First-principles data

| compound | symmetry | case | theory | remark | ΔE_f [eV] |
|---|---|---|---|---|---|
| Co3NiSi8 | Pmmm, orthorhombic | neutral cobalt vacancy (V(Co)) (site 1 of 2), 24-atom simulation cell, with respect to the elemental phases | RPBE | doubtful: it includes the strain energy of another functional's geometry | 2.25 |
| TiGaCl6 | - | neutral titanium vacancy (V(Ti)) in a sheet, 32-atom simulation cell, with respect to the elemental phases | PBEsol | doubtful: it includes the strain energy of another functional's geometry | 3.70 |
| MgAl3 | Cmmm, orthorhombic | neutral aluminum vacancy (V(Al)) (next to 8 Al and 4 Mg), 32-atom supercell, Al-rich conditions | PBE | doubtful: it includes the strain energy of another functional's geometry | 0.91 |
| rocksalt HfN | - | neutral boron at an interstitial site (B(i)), 54-atom supercell, Hf-rich conditions | PBEsol | doubtful | 4.01 |
| MoReS4 | - | neutral sulfur vacancy (V(S)) (next to 1 Mo and 2 Re) in a sheet, 36-atom simulation cell, with respect to the elemental phases | PBE | doubtful: it includes the strain energy of another functional's geometry | 0.60 |
| ordered CoGe0.25Si0.75 | R3, rhombohedral | neutral silicon-on-germanium antisite defect (Si(Ge)), 32-atom simulation cell, with respect to the elemental phases | PET-OMat-S (machine-learned potential) | - | -0.95 |
| MnGa4 | Im-3m, cubic | neutral gallium-on-manganese antisite defect (Ga(Mn)), 30-atom supercell, Mn-rich conditions | PBE | - | 3.84 |
| CaZnBiF | P4/nmm, tetragonal | neutral calcium-on-zinc antisite defect (Ca(Zn)), 32-atom simulation cell, with respect to the elemental phases | PBEsol | - | -0.80 |
| Li2Ga | Cmcm, orthorhombic | neutral lithium vacancy (V(Li)) (8-fold site), 36-atom supercell, Ga-rich conditions | r2SCAN | - | 0.22 |
| TiMoAl6 | C2/m, monoclinic | neutral aluminum vacancy (V(Al)) (next to 8 Al, 2 Mo and 2 Ti), 24-atom simulation cell, with respect to the elemental phases | PBE | - | 1.73 |
| In5AlP4As2 | P3m1, trigonal | neutral aluminum-on-indium antisite defect (Al(In)) (site 4 of 5), 36-atom simulation cell, with respect to the elemental phases | PET-OMAD-S (machine-learned potential) | - | -0.62 |
| Zr2CN | P4/nmm | neutral N vacancy, 32-atom cell, from the pure elements | LDA | doubtful: it includes the strain energy of another functional's geometry | 4.17 |